Q: What does r2SCAN-D4//PBE0-D3(BJ) give for the gas-phase reaction [WOCl4]2 → 2 WOCl4 (remark: not checked against measurements)?
A: The dissociation enthalpy at 298 K is 33.5 kJ/mol.